r2SCAN run on PrBi7Ti6O24 (praseodymium bismuth titanium oxide) [P1, no. 1] finished: density = 7.71 g/cm³, energy above competing phases = -6 meV/atom
r2SCAN+rVV10 run on TiPdSb (titanium palladium antimonide) [F-43m, no. 216], no spin finished: density = 7.77 g/cm³, cohesive energy = 4.59 eV/atom, states at Fermi level = 1.471 per eV per atom
r2SCAN run on NbRhP (niobium rhodium phosphide) [Pnma, no. 62] finished: density = 8.85 g/cm³, energy above competing phases = -60 meV/atom, cohesive energy = 6.06 eV/atom, states at Fermi level = 0.59 per eV per atom
r2SCAN run on Pm2SeO6 [P2_1/c, no. 14] finished: density = 6.60 g/cm³, energy above competing phases = 49 meV/atom
r2SCAN+rVV10 run on K2Pb2Te3 (potassium lead telluride) [I2_13, no. 199] finished: density = 5.87 g/cm³, energy above competing phases = 16 meV/atom, cohesive energy = 3.01 eV/atom
r2SCAN run on Co2Be intermetallic [I4/mmm, no. 139] finished: density = 7.48 g/cm³, energy above competing phases = 12 meV/atom, cohesive energy = 4.52 eV/atom, states at Fermi level = 0.49 per eV per atom
r2SCAN run on Sr2V5O9 (strontium vanadium oxide) [P4/mmm, no. 123], no spin finished: density = 5.55 g/cm³, cohesive energy = 6.03 eV/atom, states at Fermi level = 0.257 per eV per atom
r2SCAN run on tristrontium aluminate [R-3, no. 148] finished: density = 4.06 g/cm³, energy above competing phases = 29 meV/atom, cohesive energy = 5.88 eV/atom
r2SCAN+rVV10 run on NaRh2Sb (sodium rhodium antimonide) [Fm-3m, no. 225] finished: density = 9.33 g/cm³, energy above competing phases = 108 meV/atom, cohesive energy = 4.18 eV/atom, states at Fermi level = 0.51 per eV per atom
r2SCAN run on ZrCu2Zn intermetallic [Fm-3m, no. 225] finished: density = 8.06 g/cm³, energy above competing phases = -3 meV/atom, cohesive energy = 3.98 eV/atom, states at Fermi level = 0.31 per eV per atom
r2SCAN run on Ti3GeO8 [C222] finished: density = 4.26 g/cm³, energy above competing phases = 30 meV/atom, cohesive energy = 6.31 eV/atom
r2SCAN run on Nb2SiC [P6_3/mmc, no. 194] finished: density = 6.74 g/cm³, energy above competing phases = 65 meV/atom, cohesive energy = 6.90 eV/atom, states at Fermi level = 0.30 per eV per atom
r2SCAN run on PaC2 [I4/mmm] finished: density = 10.59 g/cm³, energy above competing phases = 17 meV/atom, cohesive energy = 7.54 eV/atom, states at Fermi level = 0.79 per eV per atom
r2SCAN+rVV10 run on Bi4MgTe7 [P-3m1] finished: density = 7.20 g/cm³, energy above competing phases = 6 meV/atom, cohesive energy = 2.83 eV/atom
r2SCAN run on 3R-copper(I) gallium oxide finished: density = 6.27 g/cm³, energy above competing phases = -14 meV/atom, cohesive energy = 4.58 eV/atom [lab value: density = 6.034 g/cm³ (X-ray)]
r2SCAN run on Hf3Re [Immm] finished: density = 15.05 g/cm³, energy above competing phases = -20 meV/atom, cohesive energy = 6.90 eV/atom, states at Fermi level = 0.57 per eV per atom